Computed values

Formula  Space group  Case  Method  Remark  Lattice thermal conductivity at room temperature for a defect concentration of 1 × 10¹⁷ cm⁻³ [W/(m·K)]  Phonon heat conductivity for 1 × 10¹⁸ defects per cubic centimetre at room temperature [W/(m·K)]  Lattice thermal conductivity at room temperature for a defect concentration of 1 × 10¹⁹ cm⁻³ [W/(m·K)]  Lattice thermal conductivity (LTC) with 1 × 10^20 defects/cm^3 at room temperature [W/(m·K)]  Phonon heat conductivity for 1 × 10²¹ defects per cubic centimeter at room temperature [W/(m·K)]
α-Al2O3  R-3c  W on Al's site, neutral, 3 unpaired electrons, averaged over directions  PBEsol (partly with r2SCAN force constants) + T-matrix and Boltzmann transport  the same calculation in r2SCAN missed its lab check; leaves out scattering by the defect's spin or reorientation; may not be converged in the phonon mesh  36.4  36.1  33.5  24.0  10.4